{"formula": "rearranged form of amorphous InGaZnO4 with OH", "case": "recoil ejection of Ga(OH) from the surface, recoil group: whole Ga(OH), direction: outward normal, Ga-O bonds to surface: 3, depth of group's Ga below highest atom: 2.48 Å, cell: 1.16 nm², temperature: 0 K", "xc": "r2SCAN molecular dynamics", "remark": "not checked against measurements; may be off, as the trajectory didn't conserve energy well; a learned potential made the glass", "estimated final outward KE of escaped GaO(OH) following a recoil of 16.61 eV [eV]": 0.50}